Simulation summary

RPBE at r²SCAN's lattice gives the B-N pair (B_Al–N_i) in wurtzite aluminum nitride [No. 186] (defect charge +1, Cs point symmetry) (remark: the ground state's spin is unsure) a bond length N-N (at the defect) of 1.285 Å and a mean distance from B to 4 N neighbours (for the defect's B) of 1.616 Å. RPBE at r²SCAN's lattice gives interstitial N in BN [F-43m] (charge +1, D2d symmetry) a bond length N-N (at the defect) of 1.248 Å.